First-principles data

ordered Mg0.75Zn0.25O (R-3m), neutral O self-interstitial (O_{i}), 32-atom cell / HSEsol / calculated widest DOS gap near the Fermi level E_F: 4.704 eV / calculated energy separation between the highest filled and lowest empty states: 4.704 eV
ordered Ge1.5Si1.5N4 (P31c), neutral N monovacancy (VN) (next to 3 Si), 28-atom cell / DFT (LDA) / maximum local spin moment: 0.249 Bohr magnetons
SnSi3CGe3 (P3m1), neutral Ge-on-Sn antisite defect (GeSn), 32-atom cell / DFT-PBE / electronic density of states near the Fermi level (within about 0.4 eV): 0.076 states/eV per atom
zinc metasilicate (C2/m), neutral Zn-on-Si antisite defect (ZnSi), 30-atom cell, from the pure elements / PBEsol+D3 (remark: doubtful: it includes the strain energy of another functional's geometry) / energy of formation: 7.60 eV
(1 0 0) RuFe2 surface (Fmmm), 4.3 Å film / DFT-PBEsol / net magnetic moment μ: 1.86 μB/atom
ZrWMo2Si4 (Pmm2), Ag dopant on a W site (AgW), 1 in 4 / DFT-PBE / electronic density of states near the Fermi level (within about 0.4 eV): 0.528 states/eV per atom
CoPtB (Fmmm) / DFT-PBEsol / length of lattice vector a: 4.667 Å / b-axis length: 7.443 Å / length of lattice vector c: 7.230 Å / density: 14.01 g/cm^3 / average distance from each atom to its closest neighbor: 2.240 Å / average distance between Pt and its 15 nearest neighbours: 2.621 Å
ordered Ge0.25Si0.75O2 (C2), Sn dopant on a Si site (SnSi) (site 1 of 2), 1 in 6 / DFT (r2SCAN) (remark: doubtful) / substitution energy E_sub: 5.01 eV
In3P2As (Cm), neutral As-on-P antisite, 30-atom cell, from the pure elements / DFT-PBE (remark: doubtful) / energy of formation: 0.01 eV
MoSeTe (Cm) / DFT (LDA) / hole conductivity effective mass (directional harmonic mean): 1.346 m_e
zirconium monogermanide, (10-10)-oriented slab, about 10 Å thick, with Si for the outermost Ge / DFT-PBE / average distance from each atom to its closest neighbor: 2.714 Å / out-of-plane distance between the outermost atoms: 8.280 Å / substituent–host NN distance in the slab: 2.683 Å
(0 0 1) ordered Sn0.25Ge0.75 surface (C2/m), 7.2 Å film, hydrogen-capped / DFT-PBEsol / ionisation energy: 4.85 eV
Cs2AgYBr6 (Fm-3m), neutral H at an interstitial site (H_{i}), 30-atom cell / PBE0 / calculated widest DOS gap near the Fermi level E_F: 4.589 eV / calculated energy separation between the highest filled and lowest empty states: 4.589 eV / net spin magnetisation per cell: 1 Bohr magnetons / maximum local spin moment: 0.777 Bohr magnetons
(11-20) BaHfO2 surface (R3m), 5.6 Å film / DFT-PBE / specific surface energy: 0.05 J/m²
VS2, sheet / DFT (r2SCAN) (remark: doubtful) / ionisation energy: 6.23 eV
GeCr2SiTe6 (R3), sheet, 3 layers / MACE-MPA-0+D3(BJ) (machine-learned potential) / cleavage energy: 0.47 J/m²
ordered In0.8Al0.2P0.2As0.8 (Cm) / HSE06@PBE / calculated widest DOS gap near the Fermi level E_F: 0.768 eV / calculated energy separation between the highest filled and lowest empty states: 0.768 eV
HfPtS4 (P2/m) / rev-vdW-DF2 / volume per atom: 20.3 Å3/atom
Ge2Si7C3 (Cm), In substituting for Ge (4-fold site), 1 in 6 / DFT (r2SCAN) / length of lattice vector a: 13.00 Å / b-axis length: 3.441 Å / length of lattice vector c: 8.691 Å / avg. dopant–NN distance (4 neighbors): 2.479 Å / change in cell volume per atom: 1.054 %
filled skutterudite LaFe4P12, Al dopant on a Fe site (AlFe), 25% Al / DFT-PBE / length of lattice vector a: 7.948 Å / avg. dopant–NN distance (6 neighbors): 2.472 Å / change in cell volume per atom: 4.859 %
CoNiSi4 (R-3m) / DFT-PBEsol / E_f: -0.56 eV atom⁻¹
Sn2Ge5Si5 (P1), neutral Sn-on-Si antisite (site 1 of 5), 36-atom cell, from the pure elements / PET-OMAD-S (machine-learned potential) / energy of formation: -0.01 eV
Ba2Mg3Hf2Co2 (P2/m) / DFT (r2SCAN) (remark: doubtful: it includes the strain energy of another functional's geometry) / E_f: 0.23 eV atom⁻¹
InAl2N2As (I-4m2), Fe dopant on an In site (FeIn), 1 in 5 / PET-OMat-S (machine-learned potential) / substitution energy E_sub: 0.44 eV